Formula & Symmetry & System & Theory & Calculated E$_{gap}$ [eV] & observed \\
\hline
Sr & Fm-3m & no spin & r2SCAN+rVV10 & 0.00 & Sr (fcc, Fm-3m): band gap = 0 eV (a metal, no gap) \\